Simulation summary

Task: estimate the r2SCAN result for Sn substituting for Bi (site 1 of 3) in La6SbBi5 (C2/m) (1 in 15).
Answer: lattice constant a 8.139 angstrom, b lattice parameter 14.09 angstrom, lattice constant c 8.130 angstrom, mean dopant-site bond length (CN = 6) 3.298 angstrom and ΔV/V (per-atom volumes) -0.109 %

Task: estimate the PET-OMat-S (machine-learned potential) result for a Cd dopant on a Zn site (Cd_Zn) (site 2 of 2) in BeHgZn2S4 (R3m) (1 in 8).
Answer: energy of substitution 0.53 eV